Simulation summary

tetragonal molybdenum monoboride (112) was studied in r2SCAN, where its work function equals 4.8 eV.

Within r²SCAN+rVV10, thallium (21-30) (space group P63/mmc) is found to have a work function of 3.7 eV. Experiment gives Tl (P63/mmc) a work function of 3.84 eV (contact potential difference).

Within r2SCAN, Tb2MgIr2 (11-1) (space group C2/c) is found to have a work function of 3.2 eV.

Within r2SCAN, Fe4RhGa2 (11-20) (space group R-3m) is found to have a work function of 4.7 eV.